Computed values

Within TASK, N on O's site with added H near the interface of amorphous HfO2 on amorphous InGa3Zn2O8 (6.4 Å into the amorphous InGa3Zn2O8 from interface 1) (remark: one site in one model; a metastable level in HSE06; the passivant doesn't stay bonded at the defect; includes a wider rearrangement of the stack; its depth differs with its charge; the same calculation in HSE06 missed its lab check) is found to have a transition level above valence band of amorphous InGa3Zn2O8 (+2/+1) of 0.01 eV. substitutional tin (Sn_Ga) with additional hydrogen near the a-Al2O3/a-InGa3Zn2O8 heterointerface (at a depth of 0.7 Å in amorphous InGa3Zn2O8 from interface 1) was studied in DFT-HSE06 (remark: one site in one model; one charge is only metastable; the glass itself may hold the carrier; an unsure charge correction; this method missed its lab check), where its transition level above valence band of amorphous InGa3Zn2O8 (+2/+1) equals 3.53 eV.